Simulation summary

1. SrNbOsGa (F-43m): r²SCAN reciprocal of the direction-averaged inverse hole effective mass 0.466 m_0
2. BeCdZn2Te4 (Cm): mBEEF reciprocal of the direction-averaged inverse hole effective mass 0.287 m_0
3. Pt3S5O (R3): HSE06+D3(BJ) (remark: doubtful) reciprocal of the direction-averaged inverse hole effective mass 0.599 m_0
4. ScNa2Cl5 (P4/mmm, tetragonal): WC (remark: doubtful) reciprocal of the direction-averaged inverse hole effective mass 1.367 m_0
5. MgCdPbSiPAs3 (P1): TASK reciprocal of the direction-averaged inverse hole effective mass 0.209 m_0
6. Cd2Zn4Te5Se (Cm, monoclinic): r²SCAN reciprocal of the direction-averaged inverse hole effective mass 0.265 m_0, highest Γ-point phonon frequency of the simulation cell 189.3 cm⁻¹, mixing enthalpy with respect to Cm Cd6Te5Se and Cm Zn6Te5Se 12.26 meV/atom
7. GeSi11 (Pmm2, orthorhombic): DFT-LDA reciprocal of the direction-averaged inverse hole effective mass 0.212 m_0, Voigt–Reuss–Hill shear modulus 62.35 GPa, E_Hill 153.5 GPa, Poisson's ratio (Voigt–Reuss–Hill average) 0.231, theoretical Vickers hardness (Hv, empirical model) 9.415 GPa
8. ordered CdBr1.25Cl0.75 (Pm, monoclinic): r²SCAN+D4 reciprocal of the direction-averaged inverse hole effective mass 1.601 m_0, mixing enthalpy with respect to R-3m CdBr2 and R-3m CdCl2 3.282 meV/atom
9. Sn2GeSi5 (Cmm2): r²SCAN+SOC reciprocal of the direction-averaged inverse hole effective mass 0.150 m_0
10. ordered InAl0.5Ga0.5BAs3 (P1, triclinic): r²SCAN reciprocal of the direction-averaged inverse hole effective mass 0.137 m_0
11. ZnY4Se7 (Cm): mBEEF reciprocal of the direction-averaged inverse hole effective mass 0.548 m_0
12. PbGe3Se2Te2 (Cm, monoclinic): HSE (remark: doubtful) reciprocal of the direction-averaged inverse hole effective mass 0.264 m_0
13. CdZnBeTe3 (Cc, monoclinic): HISS reciprocal of the direction-averaged inverse hole effective mass 0.333 m_0, Voigt–Reuss–Hill shear modulus 26.61 GPa, E_Hill 68.11 GPa, highest Γ-point phonon frequency of the simulation cell 452.0 cm⁻¹, mixing enthalpy with respect to Cc BeCd2Te3 and Cc BeZn2Te3 3.468 meV/atom, Poisson's ratio (Voigt–Reuss–Hill average) 0.280
14. ordered LiNbSe1.5S0.5 (P3m1, trigonal): GGA-PBEsol reciprocal of the direction-averaged inverse hole effective mass 0.655 m_0, Voigt–Reuss–Hill shear modulus 53.59 GPa, E_Hill 130.3 GPa, c11 171.9 GPa, c12 44.43 GPa
15. ScSr2SbO6 (I4/m, tetragonal): r²SCAN (remark: doubtful: two programs disagree under PBEsol) reciprocal of the direction-averaged inverse hole effective mass 1.810 m_0
16. Cs2CaCd2S4 (C2/m): vdW-DF3-opt1 reciprocal of the direction-averaged inverse hole effective mass 0.807 m_0
17. Bi2AlScO6 (Cm, monoclinic): rev-vdW-DF2 reciprocal of the direction-averaged inverse hole effective mass 3.316 m_0
18. ZnSr2BaSi2O8 (P-3m1, trigonal): GGA-PBEsol (remark: doubtful) reciprocal of the direction-averaged inverse hole effective mass 3.594 m_0
19. InSr2O3Cl (P4/nmm, tetragonal): r²SCAN reciprocal of the direction-averaged inverse hole effective mass 0.850 m_0
20. SiGe3S4Se4 (P1): r²SCAN+D3(BJ) (remark: doubtful) reciprocal of the direction-averaged inverse hole effective mass 2.258 m_0
21. ZnTiN2 (I-42d): WC reciprocal of the direction-averaged inverse hole effective mass 0.946 m_0
22. Zn2Cd4Se3STe2 (C2, monoclinic): r²SCAN reciprocal of the direction-averaged inverse hole effective mass 0.247 m_0, highest Γ-point phonon frequency of the simulation cell 261.4 cm⁻¹, mixing enthalpy with respect to Imm2 Cd2ZnS2Te and Imm2 Cd2ZnSe2Te 1.450 meV/atom
23. SnAsSe (Pnna, orthorhombic): rVV10 reciprocal of the direction-averaged inverse hole effective mass 0.534 m_0, Voigt–Reuss–Hill shear modulus 11.62 GPa, E_Hill 30.26 GPa, highest Γ-point phonon frequency of the simulation cell 237.2 cm⁻¹, Poisson's ratio (Voigt–Reuss–Hill average) 0.302
24. SnHgCd2S4 (Pmm2, orthorhombic): r²SCAN reciprocal of the direction-averaged inverse hole effective mass 1.272 m_0
25. VAg3S3Se (R3m, rhombohedral): r²SCAN reciprocal of the direction-averaged inverse hole effective mass 0.717 m_0
26. MgLiRbS2 (I-4m2, tetragonal): DFT-LDA reciprocal of the direction-averaged inverse hole effective mass 1.195 m_0
27. CdSr5O6 (C2/m, monoclinic): mBEEF (remark: doubtful) reciprocal of the direction-averaged inverse hole effective mass 2.459 m_0
28. ordered Ga0.2Al0.8P0.2As0.8 (Imm2, orthorhombic): rMS-RPBEl reciprocal of the direction-averaged inverse hole effective mass 0.256 m_0
29. ordered Sc0.4In0.2Ga0.4N (I4mm, tetragonal): DFT-LDA reciprocal of the direction-averaged inverse hole effective mass 0.598 m_0
30. SrSnS2 (R-3m): vdW-DF2 reciprocal of the direction-averaged inverse hole effective mass 0.393 m_0
31. sodium tin trichloride (NaSnCl3) (Cmc2_1, orthorhombic): MGGAC reciprocal of the direction-averaged inverse hole effective mass 1.681 m_0
32. Mg2HgZn3O6 (P3m1): r²SCAN (remark: doubtful: the gap is so narrow that the bands may be inverted) reciprocal of the direction-averaged inverse hole effective mass 0.602 m_0